DFT results

Crystal; Symmetry; Theory; Result
Ca3S2Cl2; C2/m; r2SCAN+rVV10; "electron DOS mass mde 0.90 m₀; conduction band effective density of states Nc at 300 K 2.1e+19 per cm³; splitting between the lowest and second-lowest conduction bands 1.53 eV; effective hole mass 2.0 m₀; density of states effective mass of holes 5.2 m₀; Nv at 300 K 3e+20 per cm³"
Y4RuSn; C2/c; DFT (r2SCAN); "plasma frequency 1.83 eV; root mean square (RMS) electron velocity on the Fermi surface 2.18 ×10⁵ m/s; product of resistivity and mean free path 34.4 ×10⁻¹⁶ Ω m²; ħω_p,min 1.40 eV; maximum plasma frequency 2.30 eV; best-axis ρλ 22.4 ×10⁻¹⁶ Ω m²"